Calculated properties

r2SCAN+SOC predicts that C15H13N3 (P-1, No. 2) has a valence spin splitting of 0.00 meV, a valence spin splitting coefficient α of 0.00 eV Å, a conduction spin splitting of 0.00 meV and a conduction spin splitting coefficient α of 0.00 eV Å. r2SCAN+SOC gives K2Mg(SeO3)2 (R-3m, No. 166) a valence spin splitting of 0.00 meV, a valence spin splitting coefficient α of 0.00 eV Å, a conduction spin splitting of 0.00 meV and a conduction spin splitting coefficient α of 0.00 eV Å. r2SCAN+SOC predicts that BaTiGeO5 (C2/c) has a valence spin splitting of 0.00 meV, a valence spin splitting coefficient α of 0.00 eV Å, a conduction spin splitting of 0.00 meV and a conduction spin splitting coefficient α of 0.00 eV Å. r2SCAN+SOC gives K2LaYTe4 (P2/m) a valence spin splitting of 0.00 meV, a valence spin splitting coefficient α of 0.00 eV Å, a conduction spin splitting of 0.00 meV and a conduction spin splitting coefficient α of 0.00 eV Å.